Simulation summary

When BaNbO3 (Pm-3m) is measured, a = 4.085 Å (perovskite, first of two samples, powder diffraction). cubic perovskite BaNbO3 was studied in DFT-r2SCAN, where its mass per unit volume equals 6.704 g/cc, its mean nearest-neighbour (NN) spacing equals 2.220 Å, its lattice parameter a equals 4.100 Å and its avg. NN distance at the Ba site (12 neighbors) equals 2.899 Å.